Co2Zn3Zr3 (P-62m)
functional: r2SCAN meta-GGA
largest sphere-integrated spin magnetisation: 0.91 Bohr magnetons
average spin splitting in the highest 1 eV of occupied states: 0.022 eV
mean spin splitting ⟨ΔEs⟩ of the empty bands (lowest 1 eV): 0.016 eV
maximal spin polarization P of the charge current: 0.0 %
total energy of the lowest non-AM ordering minus that of the lowest AM ordering: 4.5 meV per magnetic atom

C3Cr4Ga3Mo2 (C2/c)
functional: r2SCAN meta-GGA
largest sphere-integrated spin magnetisation: 1.63 Bohr magnetons
total energy of the lowest non-AM ordering minus that of the lowest AM ordering: -2.3 meV per magnetic atom

FeO6V2 (C2/c)
functional: r2SCAN+U
largest sphere-integrated spin magnetisation: 3.44 Bohr magnetons

IrO6RhSr2 (C2/m)
functional: r2SCAN meta-GGA
largest sphere-integrated spin magnetisation: 0.71 Bohr magnetons

Ir2K3O9Y (P6_3/mmc)
functional: r2SCAN meta-GGA
largest sphere-integrated spin magnetisation: 0.95 Bohr magnetons
total energy of the lowest non-AM ordering minus that of the lowest AM ordering: -77 meV per magnetic atom

15R-BaMnO3
functional: r2SCAN+U
largest sphere-integrated spin magnetisation: 2.58 Bohr magnetons
measured: BaMnO3 (hexagonal, P63/mmc): ordered moment = 3 μB (for Mn, 1.8 K)

Fe2TiO5 (Cmcm)
functional: r2SCAN+U
largest sphere-integrated spin magnetisation: 3.90 Bohr magnetons
total energy of the lowest non-AM ordering minus that of the lowest AM ordering: -90 meV per magnetic atom

Al2CFe2Y2 (C2/m)
functional: r2SCAN meta-GGA
largest sphere-integrated spin magnetisation: 2.22 Bohr magnetons

O6PuRb3Tl2 (C2/m)
functional: r2SCAN+U
largest sphere-integrated spin magnetisation: 1.24 Bohr magnetons

CoF6FeNa (P-31c)
functional: r2SCAN+U
largest sphere-integrated spin magnetisation: 4.10 Bohr magnetons

FeCrSe4 (C2/m)
functional: r2SCAN+rVV10
largest sphere-integrated spin magnetisation: 2.67 Bohr magnetons

IrLi2MnO6 (C2)
functional: r2SCAN+U
largest sphere-integrated spin magnetisation: 2.59 Bohr magnetons

MgCoIrAl (F-43m)
functional: r2SCAN meta-GGA
largest sphere-integrated spin magnetisation: 1.28 Bohr magnetons

Ba2F2MnSe2 (P-4m2)
functional: r2SCAN meta-GGA
largest sphere-integrated spin magnetisation: 4.25 Bohr magnetons

BaF8Pd2 (C2/m)
functional: r2SCAN meta-GGA
largest sphere-integrated spin magnetisation: 0.53 Bohr magnetons

Fe2LaO8Sr3 (Amm2)
functional: r2SCAN+U
largest sphere-integrated spin magnetisation: 3.79 Bohr magnetons

FeMoRh14 (P4/mmm)
functional: r2SCAN meta-GGA
largest sphere-integrated spin magnetisation: 3.38 Bohr magnetons

CaO6SeV (P-31c)
functional: r2SCAN meta-GGA
largest sphere-integrated spin magnetisation: 0.71 Bohr magnetons

Ba8Fe3N8 (C2/m)
functional: r2SCAN meta-GGA
largest sphere-integrated spin magnetisation: 2.59 Bohr magnetons

Ir2MnNi (I-4m2)
functional: r2SCAN meta-GGA
largest sphere-integrated spin magnetisation: 3.48 Bohr magnetons

FeNiO8P2 (R3)
functional: r2SCAN+U
largest sphere-integrated spin magnetisation: 4.00 Bohr magnetons

CaFe4B4 (P42/n)
functional: r2SCAN meta-GGA
largest sphere-integrated spin magnetisation: 1.82 Bohr magnetons
total energy of the lowest non-AM ordering minus that of the lowest AM ordering: -101 meV per magnetic atom

Fe2Mn (Cmcm)
functional: r2SCAN meta-GGA
largest sphere-integrated spin magnetisation: 3.51 Bohr magnetons

CoIrRu4 (Amm2)
functional: r2SCAN meta-GGA
largest sphere-integrated spin magnetisation: 1.73 Bohr magnetons

Eu2NiO5Ra (Immm)
functional: r2SCAN+U
largest sphere-integrated spin magnetisation: 5.98 Bohr magnetons

O12RhY6 (R-3)
functional: r2SCAN meta-GGA
largest sphere-integrated spin magnetisation: 1.31 Bohr magnetons

NbCr2B4 (Immm)
functional: r2SCAN meta-GGA
largest sphere-integrated spin magnetisation: 1.70 Bohr magnetons

K2PuS4Sc (P2/m)
functional: r2SCAN+rVV10
largest sphere-integrated spin magnetisation: 4.68 Bohr magnetons

Br6Cs2LiRu (P-3m1)
functional: r2SCAN+rVV10
largest sphere-integrated spin magnetisation: 0.78 Bohr magnetons

FeHO7P2 (P2_1/c)
functional: r2SCAN+U
largest sphere-integrated spin magnetisation: 4.03 Bohr magnetons
total energy of the lowest non-AM ordering minus that of the lowest AM ordering: -4.4 meV per magnetic atom

BiFe(BO3)2 (R-3)
functional: r2SCAN+U
largest sphere-integrated spin magnetisation: 4.07 Bohr magnetons

MnSi2Y (Cmcm)
functional: r2SCAN meta-GGA
largest sphere-integrated spin magnetisation: 2.27 Bohr magnetons